Computed values

the study of doping limits (r2SCAN+rVV10, against HSE06's band edges) predicts that ordered In0.2Ga0.8As in P21, no. 4 has a p-type pinning energy relative to the VBM of -0.87 eV and an EC − EF at the n-type doping limit of -0.34 eV.
DD-r2SCANH predicts that Al2MgSiC3 in Pmn21, no. 31 has a smallest vertical gap relative to the band gap Eg, both from DD-r2SCANH of 0.08 eV.
r2SCAN gives the (20-1) surface of GaInCuO4 in P2/m, no. 10 a surface formation energy of 1.03 J/m2.
r2SCAN+rVV10 gives Cs2Sc11In6 in R-3m a ρ of 4.15 g/cm³, a decomposition energy (negative if stable) of 90 meV/atom, a cohesive energy per atom of 3.71 eV/atom and a density of states at the Fermi level of 0.90 per eV per atom.